{"compound": "monoclinic MnSb₂Te₄(001) surface", "space_group": "C2/m", "system": "Te-terminated, with Sb, Te and Mn beneath, from the bulk band edges", "method": "r2SCAN+rVV10", "E_vac − E_VBM [eV]": 4.78}